DFT results

wurtzite GaN in P63mc, Ge on Ga's site next to interstitial H, net spin 0 μB at charge +2 and 1 μB at charge +1, in a metastable form at charge +2 / HISS (remark: one charge is never the lowest (negative U); the pair isn't bound at some charges; such values missed their lab check) / E_abs for electron photoemission to the conduction band from q = +1 (vertical) 2.78 eV / vertical emission energy for radiative hole capture at charge state +1 1.28 eV
zincblende Si0.5Ge0.5, Pt_{Si}, ordered compound, not a random alloy, M_tot(q = -1) = 1 μB, M_tot(q = -2) = 0 μB / DFT-HSE06 (remark: the same atoms are lower as another defect; the spin is unsure; such energies were too low in their lab check) / E_abs for electron photoemission to the conduction band from q = -2 (vertical) 0.17 eV / vertical emission energy for radiative hole capture at charge state -2 0.92 eV
monoclinic HfO2 in P2_1/c, W_{Hf}, total magnetic moment 2 μB for q = 0 and 3 μB for q = -1 / DFT-HSE06 (remark: such energies were too low in their lab check) / E_abs for electron photoemission to the conduction band from q = -1 (vertical) 2.20 eV
β-Ga2O3 in C2/m, C_{i}, spin magnetic moments of 0 and 1 μB in charge states 0 and -1, respectively, metastable in charge state 0 / DFT-HSE06 (remark: a lower electronic state was found; such energies were too low in their lab check) / E_abs for electron photoemission to the conduction band from q = -1 (vertical) 2.31 eV
low quartz (SiO2), K_{i}, total magnetic moment 0 μB for q = +1 and 1 μB for q = 0 / DFT-r2SCAN (remark: one charge is never the lowest (negative U); such energies were too low in their lab check) / E_abs for electron photoemission to the conduction band from q = 0 (vertical) 3.40 eV / vertical emission energy for radiative hole capture at charge state 0 3.20 eV
ZnO, V_{O}, total magnetic moment 0 μB for q = +2 and 1 μB for q = +1 / DFT-HSE06 (remark: one charge is never the lowest (negative U); such energies were too low in their lab check) / E_abs for electron photoemission to the conduction band from q = +1 (vertical) 1.86 eV / vertical emission energy for radiative hole capture at charge state +1 0.68 eV
ordered Hf0.5Zr0.5O2 in Pc, Ga_{Hf}, total magnetic moment 0 μB for q = -1 and 1 μB for q = -2 / DFT-HSE06 (remark: one charge is never the lowest (negative U); such energies were too low in their lab check) / E_abs for electron photoemission to the conduction band from q = -2 (vertical) 1.55 eV
Ge, Ag_{Ge}, total magnetic moment 2 μB for q = -1 and 1 μB for q = -2 / DFT-r2SCAN (remark: the spin is unsure; such energies were too low in their lab check) / E_abs for electron photoemission to the conduction band from q = -2 (vertical) 0.05 eV / vertical emission energy for radiative hole capture at charge state -2 0.39 eV
β-Si3N4 in P63/m, O on N's site, on the N site with 3 Si neighbours at a mean 1.73 Å, net spin 0 μB at charge +1 and 1 μB at charge 0 / DD-r2SCAN (remark: one charge is never the lowest (negative U); such values missed their lab check) / E_abs for electron photoemission to the conduction band from q = 0 (vertical) 5.11 eV / vertical emission energy for radiative hole capture at charge state 0 1.84 eV
InGaZnO4 in P2/m, Ag_{Ga}, no cation disorder, net spin moment per supercell 1 μB in charge state -1 and 0 μB in charge state -2 / DFT-HSE06 (remark: such energies were too low in their lab check) / E_abs for electron photoemission to the conduction band from q = -2 (vertical) 1.56 eV / vertical emission energy for radiative hole capture at charge state -2 1.46 eV
corundum (Al2O3), V_{O}, total magnetic moment 1 μB for q = -1 and 0 μB for q = -2 / HISS (remark: one charge is never the lowest (negative U); such values missed their lab check) / E_abs for electron photoemission to the conduction band from q = -2 (vertical) 2.42 eV / vertical emission energy for radiative hole capture at charge state -2 7.02 eV
diamond cubic Si in Fd-3m, vacancy of Si next to interstitial F, net spin 1 μB at charge 0 and 2 μB at charge -1 / DFT-HSE06 (remark: the spin is unsure; such energies were too low in their lab check) / E_abs for electron photoemission to the conduction band from q = -1 (vertical) 0.37 eV / vertical emission energy for radiative hole capture at charge state -1 0.77 eV
monoclinic ZrO2 in P2_1/c, W_{Zr}, total magnetic moment 2 μB for q = 0 and 3 μB for q = -1 / HISS (remark: such values missed their lab check) / E_abs for electron photoemission to the conduction band from q = -1 (vertical) 2.16 eV
sinoite (Si2N2O), Sn_{Si}, total magnetic moment 1 μB for q = -1 and 0 μB for q = -2 / DFT-r2SCAN (remark: one charge is never the lowest (negative U); such energies were too low in their lab check) / E_abs for electron photoemission to the conduction band from q = -2 (vertical) 3.77 eV / vertical emission energy for radiative hole capture at charge state -2 1.86 eV / optical ionization energy (vertical) for hole detrapping from charge -1 5.62 eV
4H-SiC in P6_3mc, V_{Si}, quasi-cubic Si site, spin moment 2 μB in charge state -2 and 1 μB in charge state -3 / DFT-r2SCAN (remark: such energies were too low in their lab check) / E_abs for electron photoemission to the conduction band from q = -3 (vertical) 0.56 eV / vertical emission energy for radiative hole capture at charge state -3 2.05 eV / optical ionization energy (vertical) for hole detrapping from charge -2 2.60 eV
bixbyite In2O3, Cr_{In}, In site with 6 O ligands, mean bond length 2.19 Å, net spin moment 1 μB when the charge is +2 and 2 μB when it is +1 / DD-r2SCAN (remark: the host also self-traps holes; such values missed their lab check) / optical ionization energy (vertical) for hole detrapping from charge +2 2.09 eV